{"compound": "HCl on Al-terminated Ni2Al3(10-11)", "method": "detailed balance with unit sticking on r2SCAN+rVV10//rev-vdW-DF2", "remark": "the same calculation in rev-vdW-DF2 missed its lab check on binding energies; some starts fell apart, so it may be short-lived", "log10 k_des(200 °C) in s⁻¹": 11.0, "log10 k_des(300 °C) in s⁻¹": 11.5, "log10 k_des(400 °C) in s⁻¹": 11.7}
{"compound": "Al(C2H5)2F on Al-terminated NiAl(100)", "method": "detailed balance with unit sticking on RPBE//rev-vdW-DF2", "remark": "the same calculation in rev-vdW-DF2 missed its lab check on binding energies; some starts fell apart, so it may be short-lived", "log10 k_des(200 °C) in s⁻¹": 7.6, "log10 k_des(300 °C) in s⁻¹": 9.4, "log10 k_des(400 °C) in s⁻¹": 10.7}